Calculated properties

1. non-polar orthorhombic HfO2 (space group Pbcn) doped with 6.25 cat.% La and charge-balanced by oxygen vacancies on 1.56% of oxygen sites, epitaxial constraint: polar phase (001), biaxial strain -2%, orientation of lowest energy for this phase, 1 SQS, Hf30La2O63: r2SCAN+rVV10 mean net Bader charge of La 2.15 e, mean net Bader charge of Hf 2.73 e, mean net Bader charge of O -1.37 e
2. gaseous CrO2, name: chromium dioxide: binary-encounter-Bethe (BEB) theory on G0W0 levels//ωB97X-D3(BJ) (remark: not checked against measurements) total electron-impact ionization cross section at 12 eV 0.179 Å², total electron-impact ionization cross section at 15 eV 0.986 Å², total electron-impact ionization cross section at 20 eV 2.45 Å², total electron-impact ionization cross section at 30 eV 4.41 Å², total electron-impact ionization cross section at 50 eV 6.27 Å², total electron-impact ionization cross section at 70 eV 6.94 Å²
3. elementary step CCHCHCHCHC_ad → 2 CHCHC_ad on Si-terminated Mo5Si3(110): harmonic transition-state theory on r2SCAN+rVV10//rev-vdW-DF2 (remark: the same calculation in rev-vdW-DF2 missed its lab check on barriers) log10 k_fwd (s⁻¹) at 200 °C -4.5, log10 k_fwd (s⁻¹) at 300 °C -1.4, log10 k_fwd (s⁻¹) at 400 °C 0.8, log10 k_b (s⁻¹ per site, unit coverages) at 300 °C 3.2
4. amorphous In-Ga-Zn-O (In:Ga:Zn = 2:1:1), In atom (with a share of the trapped electrons; neighbours O at 2.17, 2.20, 2.22, 2.24 and 2.32 Å; nearest metal In at 2.78 Å; 3.2 Å from the defect) at interstitial H (charge -1; as a hydroxyl; nearest metals In at 2.4 Å, Ga at 2.5 Å, In at 2.8 Å, In at 2.8 Å and In at 3.2 Å): LAK on r2SCAN geometries (remark: such values missed their lab check, which had only other elements; a learned potential made the glass; it may ionize in a larger cell; metals trap two of the electrons, and in HSE06 such forms are almost never as stable as charge +1; includes a lasting rearrangement of the glass; the sign means little, as η is near 1) quadrupole coupling constant C_Q of ¹¹⁵In 183 MHz, EFG tensor asymmetry 0.99
5. wurtzite AlN (P63mc), B on Al's site next to Zr on Al's site, in its lowest form at each charge: hybrid DFT (HSE06) (remark: its two charges lie on unlike sites or axes; not checked against measurements) (0/-) level relative to the valence band maximum 5.02 eV, d(E_T − E_V)/dp, 0/-1 level 36 meV/GPa, rate of change with pressure of E_C − E_T for the (0/-1) level 8 meV/GPa
6. the reaction Al(N(CH3)2)2(Cp)* → Al(N(CH3)2)(Cp)* + N(CH3)2* on Al-terminated Ni2Al3(10-11): rev-vdW-DF2 (remark: this method puts whole depositions too far uphill; an adsorbate's ring lies on the surface, and has nearly left its metal) reaction energy at infinite separation of the adsorbed species -0.17 eV
7. SiH3N(CH3)2* dissociation to SiH2N(CH3)2* + H* over Cl-precovered (10.3 nm⁻²), Si-terminated C54-TiSi2(111), 1.36 nm² surface supercell: rev-vdW-DF2 (remark: this method missed its lab check on clean surfaces' barriers; the surface itself rearranges; the layer rearranges into a lower form than its reference; it may split as it lands; the layer has a lower arrangement that the search missed; counts from the reactant's rearranged layer; the top may be too high, as its layer is in a higher form than the reactant's; may include a further rebuilding of the surface) forward activation barrier from the adsorbed reactant 1.44 eV
8. cell of 16 TiO2 units in the α-PbO2 structure with 1 Ti exchanged for Lu and 1 O for F, lowest-energy config. found, stress σ = 0: r2SCAN+rVV10 (remark: this method missed its lab check; the rutile cell can't hold a distortion that may lower it; these methods wrongly put other TiO2 phases below rutile; the α-PbO2-type cell's phonons weren't tested) energy with the rutile phase taken as zero -31.0 meV per formula unit
9. lone Cu adatom at a square-microfaceted A step on Mg(0001): transition-state theory on PBEsol with r2SCAN+rVV10's prefactor (remark: the same calculation in r2SCAN+rVV10 missed its lab check on barriers; the adatom is metastable, as it's lower once it enters or rearranges the surface; only a scale, as the barrier is under 3 kT) terrace hopping rate per path at 25 °C 3.2e+11 s⁻¹, terrace hopping rate per path at 100 °C 4.1e+11 s⁻¹, terrace hopping rate per path at 250 °C 5.6e+11 s⁻¹, terrace hopping rate per path at 400 °C 6.6e+11 s⁻¹
10. perovskite SrZrO3 with 2 K for Sr and 1 O vacancy in 8 formula units, lowest arrangement found, stress-free, space group Pm, pseudocubic axes a ≤ b ≤ c: DFT (PBEsol) (remark: not checked against measurements) cell parameter a 4.101 Å, unit-cell edge length b 4.103 Å, lattice parameter c 4.106 Å, volume per f.u. 69.08 Å3, average cation–anion–cation bond angle between linked octahedra 159.9 °, maximum deviation from 90° of the angles between lattice vectors 0.1 °
11. Sn-doped AlAs (F-43m, 6.8×10²⁰ cm⁻³, 3.12% of Al sites substituted), periodically repeated neutral dopants, lattice constants fixed at the undoped r2SCAN values, no SOC: HSE06 on r2SCAN geometries (remark: not checked against measurements; unreliable, as the coarse k-mesh may polarize the carriers falsely; its carriers are neither clearly free nor bound) E_v(minority spin) − E_v(majority spin) 0.010 eV, difference in conduction band edge energy between spin channels (minority minus majority) 0.047 eV
12. clean InAs(001)(2×4)-β2, reaction AsH2C(CH3)3(g) → AsHC(CH3)3* + H* (dissociative adsorption) at the two atoms of one dimer (bare As and bare As), outermost-layer dimer, 2.96 nm² slab cell: r2SCAN+rVV10 (remark: the adsorbed state is at another site) ZPE(TS) − ZPE(adsorbed state) -0.10 eV, zero-point vibrational contribution to ΔE_ads in the pre-reaction state 0.01 eV
13. monoclinic ZrO2 (P21/c) alloyed with Zn and Mo at 6.25% and 6.25% of the metal sites, respectively, cell and ions relaxed to zero stress, single Zr28Zn2Mo2O64 SQS cell: DFT (PBEsol) (remark: not checked against measurements) shortest pseudocubic lattice parameter 5.109 Å, intermediate edge length of the pseudocubic cell 5.190 Å, max(a_pc, b_pc, c_pc) 5.279 Å
14. Si(100)-2×1 surface saturated with H–Si–Si–OH dimers, all oriented the same way within a row, surface Si atom (bonded to O and 2 Si, and to F of the adsorbate; 0.7 Å below the adsorbate-free surface's top heavy atom) beside reacted SF4 (split into F2S (with no bond to the surface) and 2 × F (on Si)), at a coverage of 0.85/nm²: r2SCAN ΔSCF on r2SCAN+rVV10 geometries (remark: its lab check passed, but had no case like this; the surface is metastable, as it has a lower form; other products may be lower) Si 2p3/2 BE (vs. E_vac of the adsorbate-free surface, one-point calibration to experiment) 105.61 eV, XPS chemical shift of Si 2p3/2 from the substrate component 2.04 eV, ΔBE_initial(Si 2p3/2) vs. substrate peak 1.25 eV, final-state (screening) contribution to the Si 2p3/2 binding energy shift from the substrate line 0.79 eV
15. Zn2SnO4 (P4122) with Al/(Al+Zn) = 3.12% (7.7×10²⁰ cm⁻³), dopants neutral and periodically repeated, 6-fold coordinated by O, cell held at the undoped r2SCAN lattice, Wyckoff site symmetry 2: DFT (r2SCAN) (remark: not checked against measurements) average bond length around Al 1.950 Å, smallest first-neighbour distance around aluminum 1.904 Å, longest bond distance from Al to its first coordination shell 2.007 Å, Al off-center displacement 0.06 Å, ⟨d_NN⟩ of the replaced atom in the pure host 2.123 Å
16. Si4O5N2 on Si(001), Si atom (bonded to 1 P at 2.26 Å and 3 Si at 2.36 to 2.39 Å; bonded to the added P; 2.1 Å into the Si from the interface) at a Si dangling bond (backed by three Si, a centre of the Pb family) with P in place of the Si (charge 0; 0.9 Å into the Si from the interface) in a stack: PBEsol ΔSCF on HSE06 geometries (remark: atoms' shifts narrowly missed their lab check; one small model of the interface; the frozen core made Si's shifts 12% too large in test molecules) Si 2p core-level shift relative to the same atom in the defect-free structure 0.40 eV, Si 2p core-level shift in the initial-state approximation, with respect to the same atom in the absence of the defect 0.39 eV, Si 2p ΔBE, final-state part (with defect minus without, same atom) 0.01 eV
17. clean Mo(110) surface, band of the scissor of NH2 bonded to two Mo (one mode per cell) at the reacting site before the step NH2* → NH* + H* (earlier: NH2 is adsorbed alone), 1.1 nm² supercell: rev-vdW-DF2 (remark: such values missed their lab check in r2SCAN+rVV10) harmonic wavenumber 1492 1/cm
18. near-interfacial C_i defect in the SiO2-on-4H-SiC(11-20) structure, depth 6.3 Å in 4H-SiC (interface 2), coordination 1C+2Si for q = +2, 1C+3Si for q = -2: TASK (remark: one site in one model; shallow levels aren't counted) equilibrium defect charge at E_F − E_V = 0, referenced to the 4H-SiC valence band 2 e, lowest-formation-energy charge state at the 4H-SiC conduction band minimum -2 e
19. amorphous HfO2 between TaN(001) electrodes with 4.8 more O per nm², interstitial N (1.6 Å into the amorphous HfO2 from the electrode's outer plane; nearest its centre are N at 0.0 Å, Ta at 1.9 Å and Ta at 2.0 Å) in a stack: PBEsol on r2SCAN geometries (remark: atoms' shifts narrowly missed their lab check; one small model of the interface; the stack has a lower, rebuilt form; includes a wider rearrangement of the stack) initial-state O 1s binding energy shift due to the defect, for a single atom 3.5 Å from the defect centre -0.12 eV, initial-state Ta 4f binding energy shift due to the defect, for a single atom 3.6 Å from the defect centre -0.07 eV, initial-state N 1s binding energy shift due to the defect, for a single atom 3.6 Å from the defect centre 0.00 eV
20. rutile GeO2 (P42/mnm), vanadium (V, which isn't a vacancy) on Ge's site, net spin 0 μB at charge +1 and 1 μB at charge 0: DFT (r2SCAN) (remark: such values missed their lab check) lattice relaxation energy in charge state +1, starting from the relaxed structure of charge state 0 0.74 eV, HR factor, q = +1, starting at the q = 0 geometry 11, effective mode energy in charge state +1, one-dimensional +1/0 configuration coordinate 59 meV, lattice relaxation energy in charge state 0, starting from the relaxed structure of charge state +1 0.77 eV, HR factor, q = 0, starting at the q = +1 geometry 11, effective mode energy in charge state 0, one-dimensional +1/0 configuration coordinate 60 meV
21. amorphous In-Ga-Zn oxide (In:Ga:Zn = 1:1:4), O atom (of those within 4 Å) whose 1s level changes most at an O vacancy (charge 0): r2SCAN with half a core hole (remark: such values missed their lab check; a learned potential made the glass; some sites may ionize in a larger cell; some sites include a lasting rearrangement of the glass) mean O K-edge absorption onset over the 3 sites bonded to 1 In, 1 Ga and 2 Zn (cross-section threshold 0.25 Mb, 1 eV broadening, calibrated to the measured ZnO peak) 531.57 eV, O K-edge onset for O bonded to 4 Zn (σ = 0.25 Mb, 1 eV broadening, calibrated to expt. ZnO peak, avg. of 5 sites) 531.64 eV, centroid of the O K-edge X-ray absorption spectrum between 528 and 548 eV, broadened by 1 eV, aligned to the experimental peak of ZnO and averaged over 25 sites 538.73 eV, spectral centre of mass of the O K-edge absorption (528 to 548 eV, 1 eV smearing, calibrated using the measured peak of ZnO, minimum among 25 sites) 538.01 eV, highest of 25 site-resolved oxygen K-edge absorption centroids (taken from 528 to 548 eV, spectra broadened by 1 eV and calibrated to the experimental ZnO peak) 539.09 eV, site-to-site variation (1σ) in the O K-edge XAS centroid energy across 25 sites 0.26 eV
22. Ti diffusion along the Σ7 (21-30)[0001] symmetric tilt grain boundary in hcp Ru: RPBE (remark: the same calculation in r2SCAN missed its lab check) sum of migration energy along [4-510] and any defect formation energy 3.66 eV
23. W (Im-3m), W-site Si at an edge dislocation with b ∥ ⟨100⟩, dislocation with b = ⟨100⟩ lying along ⟨011⟩ in the (011) slip plane, defect–image distance 8.9 Å along the line: r2SCAN on PBEsol geometries (remark: this method missed its lab check) defect–dislocation interaction energy, with attraction counted as positive 2.51 eV
24. monoclinic Hf0.5Zr0.5O2 (P21/c) alloyed with Sc and W at 12.5% and 6.25% of the metal sites, respectively, cell and ions relaxed to zero stress, single Hf13Zr13Sc4W2O64 SQS cell: r2SCAN+rVV10 (remark: not checked against measurements) average high-frequency dielectric constant ε_∞ 4.87